amorphous 2:2:1 indium-gallium-zinc oxide, O atom (bonded to 1 In, 1 Ga and 1 Zn at 1.80 to 2.08 Å), quenched structure 4, no defects | LAK on r2SCAN geometries (remark: such values missed their lab check; a learned potential made the glass) | ¹⁷O quadrupolar coupling constant C_Q: 4.34 MHz
InGaZnO4 (amorphous, low density, 5.53 g/cm³), O atom (bonded to 2 In and 1 Zn; 2.93 Å from the defect) at interstitial H (charge +1; as a hydroxyl; nearest metals Zn at 2.4 Å, In at 2.6 Å, In at 2.7 Å, Ga at 2.9 Å and In at 3.4 Å) | HSE06 on r2SCAN geometries (remark: such values missed their lab check; a learned potential made the glass; includes a lasting rearrangement of the glass; the sign means little, as η is near 1) | ¹⁷O quadrupolar coupling constant C_Q: 4.72 MHz
amorphous ternary oxide containing gallium and zinc in a mole ratio of 1 to 5, O atom (bonded to 1 Ga and 3 Zn; 2.83 Å from the defect) at interstitial H (charge -1; as H on metal; nearest metals Zn at 1.7 Å, Zn at 1.8 Å, Zn at 2.6 Å, Zn at 3.3 Å and Zn at 3.3 Å) | HSE06 on r2SCAN geometries (remark: such values missed their lab check; a learned potential made the glass; usually not the lowest form at this charge) | ¹⁷O quadrupolar coupling constant C_Q: 3.00 MHz
amorphous 2:1:1 indium-gallium-zinc oxide, O atom (bonded to 3 In and 1 Zn; 3.13 Å from the defect) at interstitial H (charge -1; as H on metal; nearest metals Zn at 1.7 Å, In at 2.0 Å, Ga at 2.7 Å, In at 3.2 Å and In at 3.3 Å) | LAK on r2SCAN geometries (remark: such values missed their lab check; a learned potential made the glass; usually not the lowest form at this charge) | ¹⁷O quadrupolar coupling constant C_Q: 1.65 MHz
amorphous 3:1:2 indium-gallium-zinc oxide, O atom (bonded to 2 In and 2 Zn; 3.20 Å from the defect) at an O vacancy (charge 0; the missing O was bonded to 1 In, 1 Ga and 2 Zn; nearest metals Ga at 1.7 Å, Zn at 1.8 Å, Zn at 1.9 Å, In at 2.6 Å and Ga at 3.3 Å) | DFT (r2SCAN) (remark: such values missed their lab check; a learned potential made the glass) | ¹⁷O quadrupolar coupling constant C_Q: -1.75 MHz | asymmetry parameter η of the electric field gradient tensor: 0.80
amorphous 1:3:2 indium-gallium-zinc oxide, O atom (bonded to 1 In, 1 Ga and 1 Zn; 3.19 Å from the defect) at an O vacancy (charge 0; the missing O was bonded to 2 Ga and 1 Zn; nearest metals Ga at 1.5 Å, Ga at 1.8 Å, Zn at 2.7 Å, Ga at 3.4 Å and Zn at 3.5 Å) | DFT (r2SCAN) (remark: such values missed their lab check; a learned potential made the glass) | ¹⁷O quadrupolar coupling constant C_Q: 3.98 MHz | asymmetry parameter η of the electric field gradient tensor: 0.52
amorphous ternary oxide containing indium and zinc in a mole ratio of 1 to 2, O atom (bonded to 3 In; to 3 In and 1 Zn without the defect; 3.13 Å from the defect) at interstitial H (charge +1; as a hydroxyl; nearest metals Zn at 2.4 Å, Zn at 2.6 Å, Zn at 2.6 Å, In at 2.7 Å and Zn at 2.8 Å) | LAK on r2SCAN geometries (remark: such values missed their lab check; a learned potential made the glass) | ¹⁷O quadrupolar coupling constant C_Q: 3.33 MHz
amorphous Ga2O3 (a-Ga2O3), O atom (bonded to 4 Ga; 3.35 Å from the defect) at an O vacancy holding one H (charge +1; as H on metal; the missing O was bonded to 3 Ga; nearest metals Ga at 1.7 Å, Ga at 2.5 Å, Ga at 2.6 Å, Ga at 3.6 Å and Ga at 3.6 Å) | DFT (r2SCAN) (remark: such values missed their lab check; a learned potential made the glass; includes a lasting rearrangement of the glass) | ¹⁷O quadrupolar coupling constant C_Q: 2.77 MHz | asymmetry parameter η of the electric field gradient tensor: 0.71
amorphous 4:2:3 indium-gallium-zinc oxide, O atom (bonded to 1 In and 2 Ga; 3.16 Å from the defect) at an O vacancy holding two H (charge 0; as two H on metals; the missing O was bonded to 2 In and 2 Ga; nearest metals Ga at 1.7 Å, Ga at 2.2 Å, In at 2.4 Å, In at 2.4 Å and Zn at 3.6 Å) | LAK on r2SCAN geometries (remark: such values missed their lab check; a learned potential made the glass) | ¹⁷O quadrupolar coupling constant C_Q: 5.64 MHz
amorphous 1:3:6 indium-gallium-zinc oxide, O atom (bonded to 1 In, 1 Ga and 2 Zn; 3.20 Å from the defect) at an O vacancy holding one H (charge -1; as H on metal; the missing O was bonded to 1 In, 1 Ga and 1 Zn; nearest metals Ga at 2.1 Å, Zn at 2.3 Å, Zn at 3.1 Å, In at 3.4 Å and Zn at 3.5 Å) | HSE06 on r2SCAN geometries (remark: such values missed their lab check; a learned potential made the glass; it may ionize in a larger cell; metals trap two of the electrons, and in HSE06 such forms are almost never as stable as charge +1) | ¹⁷O quadrupolar coupling constant C_Q: 4.28 MHz
amorphous 4:1:1 indium-gallium-zinc oxide, O atom (bonded to 3 In; 3.54 Å from the defect) at an O vacancy (charge +2; the missing O was bonded to 2 In and 1 Ga; nearest metals In at 2.1 Å, In at 2.2 Å, Ga at 2.2 Å, In at 3.2 Å and In at 3.9 Å) | LAK on r2SCAN geometries (remark: such values missed their lab check; a learned potential made the glass) | ¹⁷O quadrupolar coupling constant C_Q: 4.17 MHz